Calculated properties

PaGeO4Br in C2/m / hybrid DFT (HSE06) / computed band gap: 3.05 eV
Cs2KWF6 in R-3m / r2SCAN+U / computed band gap: 3.00 eV
MnH2Cl4 in C2/m / hybrid DFT (HSE06) / computed band gap: 4.65 eV
CeK3Sb2Te6 in C2/m / hybrid DFT (HSE06) / computed band gap: 2.03 eV
C13H16O2 in P-1 / hybrid DFT (HSE06) / computed band gap: 3.69 eV
RuFe2Ba3O9 in P63mc / hybrid DFT (HSE06) / computed band gap: 0.00 eV
AlIrNb6 in Pm-3 / DFT (r2SCAN) / computed band gap: 0.00 eV
Pa2MnSeS4 in C2/m / DFT (r2SCAN) / computed band gap: 0.00 eV
Nb4Y5La7O28 in Pm / DFT (r2SCAN) / computed band gap: 3.45 eV
AlNb2Hf in P4/mmm / DFT (r2SCAN) / computed band gap: 0.00 eV
BaP8 in P-1 / hybrid DFT (HSE06) / computed band gap: 1.44 eV
Mg3Li2H8 in Cmce / hybrid DFT (HSE06) / computed band gap: 4.22 eV
Pu2BaCl8 in P-1 / hybrid DFT (HSE06) / computed band gap: 3.33 eV
RbUGeO5 in C2/c / hybrid DFT (HSE06) / computed band gap: 3.86 eV
Tl3PmY2S6 in C2/m / hybrid DFT (HSE06) (remark: 4f levels left out) / computed band gap: 2.18 eV
ScZn3Rb2F12 in R-3m / DFT (r2SCAN) / computed band gap: 0.00 eV